Computed values

1. individual Ru adatom at the Cu(111) B-step with triangular microfacets: r2SCAN+rVV10 (remark: this method missed its lab check on metal adatoms; the adatom is metastable, as it's lower once it enters or rearranges the surface) adsorption energy at the step's foot, from the free atom (negative if bound) -4.461 eV